Calculated properties

According to G0W0 with spin-orbit coupling, MgBe3Te4 (Pm) has a computed band gap of 3.38 eV.
At the hybrid DFT (HSE06) level, silver copper tantalum telluride (Ag3Cu3Ta2Te8) (#160) shows a computed band gap of 1.80 eV.
According to hybrid DFT (HSE06), cesium iron aluminum hydride (CsFeAlH6) (#164) has a computed band gap of 3.86 eV.
At the hybrid DFT (HSE06) level, bismuth tin telluride (BiSnTe4) (#164) (remark: without spin-orbit coupling) shows a computed band gap of 0.46 eV.